DFT results

the reaction SiHCH3* → CH3* + SiH* on Ni(111) | rev-vdW-DF2 | length of the breaking C-Si bond in the transition state 2.43 Å | magnitude of the imaginary vibrational wavenumber at the saddle point, slab kept rigid 149 cm-1 | Q_ads^TS (Bader, net) 0.47 e | zero-point energy contribution to the forward activation barrier -0.02 eV
SiH3CH3* → CH3* + SiH3* on Si-terminated IrSi(011) (lattice parameters b < a < c) | rev-vdW-DF2 (remark: it probably has a faster way to split; further bonds break past the saddle) | length of the breaking C-Si bond in the transition state 2.38 Å | magnitude of the imaginary vibrational wavenumber at the saddle point, slab kept rigid 261 cm-1 | Q_ads^TS (Bader, net) -0.12 e | zero-point energy contribution to the forward activation barrier -0.06 eV
SiClCH3* → CH3* + SiCl* over Ni-terminated δ-Ni2Si (100) (b < a < c) | rev-vdW-DF2 | length of the breaking C-Si bond in the transition state 2.56 Å | magnitude of the imaginary vibrational wavenumber at the saddle point, slab kept rigid 104 cm-1 | Q_ads^TS (Bader, net) 0.21 e | zero-point energy contribution to the forward activation barrier -0.05 eV
SiHCH2CHCH2* → CH2CHCH2* + SiH* on Si-terminated PtSi(011) (lattice parameters b < a < c) | rev-vdW-DF2 (remark: the saddle has no imaginary mode on a rigid slab) | length of the breaking C-Si bond in the transition state 2.91 Å | Q_ads^TS (Bader, net) 0.01 e | zero-point energy contribution to the forward activation barrier -0.04 eV